{"formula": "ThMgGa", "sg": "P-62m", "xc": "r2SCAN", "remark": "the magnetic order is undecided", "net moment [μB per atom]": 0.12}
{"formula": "Ca2LaP2", "sg": "P-3m1", "xc": "r2SCAN+rVV10", "net moment [μB per atom]": 0.00}